Calculated properties

GGA-PBEsol gives He(i) migration in face-centered cubic iridium (path: the lowest for long-range travel) a migration barrier E_m of 0.19 eV.
r²SCAN predicts that Sn migration by the interstitial mechanism in Ta2N (P-31m) (remark: not checked against measurements) has a migration barrier within the (001) plane of 1.61 eV, a 3D migration barrier of 2.91 eV and a highest saddle-point energy along the Sn diffusion path relative to bulk Sn of 10.66 eV.
PBEsol on r2SCAN geometries predicts that Co(i) migration in vanadium nitride (P-6m2, No. 187) (remark: not checked against measurements) has a 3D migration barrier of 2.70 eV and a highest saddle-point energy along the Co diffusion path relative to bulk Co of 9.91 eV.
GGA-PBEsol predicts that a Si-site vacancy in pentatitanium trisilicide (P63/mcm, No. 193) (remark: the same calculation in r2SCAN missed its lab check on diffusion in compounds; a lower path may exist) has a migration barrier in the basal plane of 4.03 eV and an activation enthalpy of diffusion perpendicular to c, ΔH_f + ΔH_m, at stoichiometry and 300 °C of 6.19 eV.
r²SCAN gives V(Ga)-mediated Ge(Ga) diffusion in cubic gallium arsenide (path: the lowest for long-range travel, charge -2) a migration barrier E_m of 2.22 eV.
GGA-PBEsol gives diffusion of the Sc self-interstitial along the coincidence interface of Al3Sc(111) with Ti-terminated TiN(111) (periodic interface cell with 1:4 surface cells, 0° between the lattices, TiN strain -3.4% × -3.4%) (remark: the same calculation in r2SCAN missed its lab check; an idealized interface; a path might leave an antisite behind; may depend on the cell's width) an E_m along [10-1] of 0.86 eV and an E_m along [-12-1] of 0.86 eV.
optB86b-vdW on r2SCAN geometries predicts that Au migration by the vacancy mechanism in TaC (Fm-3m) (on C's site, paired with a vacancy of C) (remark: not checked against measurements; activation energies built on it missed their lab check) has a 3D migration barrier of 3.52 eV and a highest saddle-point energy for solute jumps, relative to the most stable solute–vacancy pair of 3.40 eV.
HSE06 on r2SCAN geometries gives V(W) migration in ditungsten carbide (P-31m, No. 162) (diffusion of the material's own atoms) (remark: not checked against measurements; a hybrid on so coarse a k-mesh is unreliable in a metal; activation energies built on it missed their lab check) an E_m along [001] of 2.82 eV.
r²SCAN predicts that vacancy-mediated Al diffusion in hafnium nitride (Fm-3m, No. 225) (substituting for N, as a complex with a vacant N site) (remark: not checked against measurements; activation energies built on it missed their lab check) has a 3D migration barrier of 2.72 eV and a highest saddle-point energy for solute jumps, relative to the most stable solute–vacancy pair of 2.72 eV.
PBEsol on r2SCAN geometries gives Ru(i) migration in nickel monosilicide (Pnma, No. 62) (cell setting with b < a < c) (remark: not checked against measurements) an E_m along [010] of 2.93 eV, an upper bound on the migration barrier within the (001) plane of 3.48 eV, an upper bound on the 3D migration barrier of 3.48 eV, a highest saddle-point energy along the Ru diffusion path relative to bulk Ru of 3.71 eV, an E_int − E_min, with E_int for the true interstitial and E_min for the lowest-energy form, on a host site of 2.10 eV and an activation energy for migration as a true interstitial, with no stop on a host atom's site of 1.69 eV.
r²SCAN gives vacancy-mediated Fe diffusion in ruthenium aluminide (Pm-3m, No. 221) (substituting for Ru, as a complex with a vacant Ru site) (remark: not checked against measurements; an upper bound; activation energies built on it missed their lab check) a 3D migration barrier of 2.29 eV and a highest saddle-point energy for solute jumps, relative to the most stable solute–vacancy pair of 1.98 eV.
RPBE predicts that the Al vacancy on Al-terminated A15 Mo3Al(110) (ideal cut, lowest-energy termination) (remark: the same calculation in r2SCAN missed its lab check on pure metals' adatoms; uses lower magnetic states in which it wasn't relaxed; this ideal face wouldn't be stable in equilibrium) has a migration barrier parallel to [001] of 1.94 eV, a diffusion activation energy Q = E_f + E_m along [001], stoichiometric crystal at 300 °C of 3.18 eV, a migration energy perpendicular to [001] of 1.98 eV and an activation energy Q for diffusion transverse to [001], formation plus migration, at exact stoichiometry and 300 °C of 3.23 eV.